First-principles data

amorphous indium zinc oxide (In:Zn = 2:1 in atomic ratio) with interstitial hydrogen (H attached to both Zn (1.67 Å) and In (2.04 Å), 2.61 Å from the closest O, charge state q = -1) was studied in r²SCAN (remark: a learned potential made the glass; this method's wavenumbers just missed their lab check), where its ω$_{max}$ of H (harmonic) equals 1408 1/cm and its net atomic charge of H from Bader analysis equals -0.46 e. Within rev-vdW-DF2, loss of one Cl atom from adsorbed SiH$_2$Cl$_2$ to the surface, forming SiH$_2$Cl* and Cl*, on Si-terminated TaSi$_2$(10$\bar{1}$2) (remark: this method missed its lab check) is found to have an energy barrier for the surface reaction from the adsorbed initial state of 0.25 eV and a saddle-point energy with respect to the gaseous reactant of -0.63 eV. Co$_\text{Si}$ in diamond cubic Si (overall spin moment 2 μB when the defect charge is -1, 3 μB when it is -2) was studied in HISS (remark: such values missed their lab check), where its PL band width W(0 K) for electron capture by the -1 state equals 0.13 eV and its PL FWHM (0 K, hole capture, initial charge -2) equals 0.13 eV. An O atom (bonded to 2 In and 1 Ga at 1.83 to 2.22 Å) in amorphous In-Ga mixed oxide with a molar In-to-Ga ratio of 2:1 (sample 1, generated by quenching, no defect introduced) was studied in LAK on r2SCAN geometries (remark: such values missed their lab check; a learned potential made the glass), where its nuclear quadrupole coupling constant C_Q of ¹⁷O equals 4.38 MHz. the Σ77 (645)[11-2] symmetric tilt grain boundary in bcc Mo was studied in r²SCAN (remark: this method missed its lab check), where its grain-boundary energy γ$_{GB}$ equals 2.081 J/m² and its interfacial excess volume per unit area equals 0.23 Å. the F_O defect in amorphous InGaZnO$_4$ with a low mass density of 4.75 g cm⁻³ (O site, defect-free cell: d(O–Ga) = 1.88 Å, d(O–In) = 2.10, 2.22 Å, d(O–Zn) = 2.47 Å) was studied in HSE06 (relaxed in HSE06) (remark: a learned potential made the glass; not checked against measurements; one site in one model; may include the glass's own relaxation), where its trap depth E$_c$ − E$_t$ (+/−) equals -0.32 eV. (La, Al) co-substituted perovskite SrTiO$_3$ (1 La on Sr sites and 1 Al on Ti sites per 4 formula units) (lowest-energy configuration found, (001) film coherently strained to LaNiO$_3$, space group P2) was studied in r2SCAN+rVV10 (remark: not checked against measurements; for one orientation of the dopants), where its O weight at the valence band maximum (VBM) equals 0.97 and its Ti-projected weight of the conduction band edge equals 0.96. Within r2SCAN-D4//ωB97X-D3(BJ), the gas-phase dissociative ionization e⁻ + ScCl3(OH2) → ScCl3 + H2O⁺ + 2 e⁻ (remark: not checked against measurements) is found to have a thermochemical reaction threshold ΔE(0 K) of 13.58 eV.